At the HSE level, Cu2InO4Y (space group P-3m1, #164) shows a computed least direct gap of 2.78 eV and a computed band gap with spin-orbit coupling of 1.89 eV. According to HSE, Cl2S2Ta (space group C2/m, #12) has a computed least direct gap of 2.35 eV and a computed band gap with spin-orbit coupling of 2.32 eV.